DFT results

amorphous oxide of In and Ga in the atomic ratio 1:5, O atom (bonded to 1 In and 2 Ga; 2.45 Å from the defect) at interstitial H (charge +1; as a hydroxyl; nearest metals Ga at 2.4 Å, Ga at 2.6 Å, Ga at 2.7 Å, In at 2.8 Å and In at 2.9 Å) by LAK on r2SCAN geometries (remark: such values missed their lab check; a learned potential made the glass) -> NQCC C_Q for ¹⁷O 4.98 MHz
GaN (gallium nitride), Ga-site vacancy neighboring a Ca substitutional on Ga (V_Ga–Ca_Ga), net spin 2 μB at charge +2 and 1 μB at charge +1 by DD-r2SCAN (remark: the same atoms are lower as another defect; the carrier changes its orbital on the way; from an extrapolated curve; such barriers missed their lab check, and real ones can be far lower) -> classical electron capture barrier at charge +2 from the configuration coordinate diagram 1.91 eV
single Ir adatom on 3%-biaxially-tensile-strained graphene by rev-vdW-DF2 (remark: the same calculation in r2SCAN+rVV10 missed its lab check on barriers) -> hopping barrier along the easiest diffusion direction 0.001 eV
reaction Sc(Me-amd)3* → Sc(CH3NC(CH3)NCH2)(Me-amd)2* + H* on Al/Sc-terminated Al3Sc(111) precovered with 15.3 Al per nm², 2.03 nm² cell, Me-amd: N,N'-dimethylacetamidinate by harmonic transition-state theory on RPBE//rev-vdW-DF2 (remark: the surface itself rearranges; the layer rearranges into a higher form than its reference, and a lower one may exist; may be too fast, as any rise to the separated fragments isn't counted) -> log₁₀ of the forward rate constant kf (s⁻¹) at 200 °C -6.0, log₁₀ of the forward rate constant kf (s⁻¹) at 300 °C -2.8, log₁₀ of the forward rate constant kf (s⁻¹) at 400 °C -0.5, log10 of the probability of reaction per surface impingement from the gas at 300 °C -23.2
clean Ta(110), C atom (in C4H12NSi; bonded to 3 H and N; one of 2 alike) of reacted SiMe2(NMe2)2 (split into C4H12NSi (on Ta), C2H5N (on Ta) and H (on Ta)), coverage 0.81 per nm² by r2SCAN ΔSCF on r2SCAN+rVV10 geometries (remark: not checked against measurements; other products may be lower) -> vacuum-referenced C 1s binding-energy shift (work function of the adsorbate-free surface added) vs. gas-phase SiMe2(NMe2)2 (C bonded to 3 H and N) -0.50 eV, initial-state part of the C 1s shift (relative to C bonded to 3 H and N in gaseous SiMe2(NMe2)2, after adding the adsorbate-free surface's work function) 1.79 eV, final-state (screening) part of the C 1s shift (relative to C bonded to 3 H and N in gaseous SiMe2(NMe2)2, after adding the adsorbate-free surface's work function) -2.29 eV
second transition state in the aqueous cleavage of the Si-O bond of Si(OH)3-OAs(OH)2 (a cluster model of arsenic-doped oxide) by H2PO4⁻, 3 further explicit waters, etchant at 1 mol/L, associative path; at this point: Si-O breaks and H transfer by B3LYP-D4/C-PCM -> Si-O bond distance (bond to the leaving group) 1.992 Å, magnitude of the imaginary frequency ν‡ 759 cm^-1
bare Al(111), ordered monolayer of the carboxylic acid C5H10O2 (R-COOH → RCOO* + ½ H2, R = butyl), 4.84 molecules per nm², 1 per cell by rev-vdW-DF2 (remark: not checked against measurements; a thicker slab binds a little more weakly) -> average reaction energy per adsorbate (uncoated surface and gas as reference, negative = favourable) -2.03 eV, grafting energy per unit area from the vapour onto the ungrafted surface (negative = favourable) -9.8 eV/nm²
TaAs (tantalum arsenide) (#109), unsupported (001) film with a thickness of 4.1 nm, made, 28 atomic layers, unlike faces with the top one Ta-terminated, 300 K, current along the more conductive in-plane <100> axis by RPBE on rescaled r2SCAN geometries (remark: not checked against measurements; the relaxation wasn't fully converged) -> ballistic conductance divided by width (Gb/W) 8.96 G₀/nm, ballistic conductance per unit cross-sectional area 0.168 ×10¹⁵ S/m², per-area ballistic conductance ratio (G/A)/(G/A)_bulk 4.14, conductivity ratio σ/σ_bulk assuming equal, constant relaxation times 3.12, majority-spin fraction of the ballistic conductance 48 %